Calculated properties

orthorhombic Hf<sub>0.5</sub>Zr<sub>0.5</sub>O<sub>2</sub>(100)/amorphous SiO<sub>2</sub> stack, O vacancy (charge -2; 5.9 Å into the orthorhombic Hf0.5Zr0.5O2 from the interface; nearest its centre are Zr at 1.8 Å, Zr at 2.0 Å and Hf at 2.1 Å) in a stack
functional: PBEsol on HSE06 geometries
remark: atoms' shifts narrowly missed their lab check; one small model of the interface; the alloy is an ordered stand-in
O 1s ΔBE due to the defect (initial state, single atom, r = 2.8 Å from the defect centre): -0.31 eV
O 1s ΔBE due to the defect (initial state, single atom, r = 2.9 Å from the defect centre): -0.30 eV
O 1s ΔBE due to the defect (initial state, single atom, r = 3.0 Å from the defect centre): -0.15 eV
mean initial-state O 1s core-electron binding energy shift (ΔCEBE) induced by the defect on 2 atoms lying 3.1 Å from its centre, the lower in value of 2 classes at that radius: -0.21 eV
initial-state O 1s core-level shift (CLS) in binding energy due to the defect for a single atom at 3.1 Å from its centre (higher in value of 2 inequivalent sites there): -0.14 eV
Hf 4f ΔBE due to the defect (initial state, single atom, r = 3.2 Å from the defect centre): -0.29 eV